Computed values

## BaZrAs2O8 in C2/m, no. 12, Y on the Ba site (Y_Ba), 1 in 4
GGA-PBEsol results
remark: doubtful
total spin moment ms of the cell: 0.331 μB
largest local spin magnetic moment μ_spin: 0.025 μB